{"compound": "low-density a-InGaZnO4 (ρ = 5.24 g/cm³)", "system": "O atom (neighbours Ga at 1.83 Å (which has 4 O), Zn at 1.88 Å (2 O), In at 2.14 Å (5 O); 2.95 Å from the defect) at an O vacancy holding one H (charge 0; as H on metal; the missing O was bonded to 2 In, 1 Ga and 1 Zn; nearest metals Zn at 1.7 Å, Ga at 1.9 Å, In at 2.3 Å, In at 2.6 Å and In at 3.9 Å)", "method": "LAK on r²SCAN geometries", "remark": "a learned potential made the glass; this form is never the stable one in HSE06", "local s spin magnetization inside the PAW sphere [electrons]": 0.002, "p spin population ρ_p inside the atom's PAW sphere [electrons]": 0.034}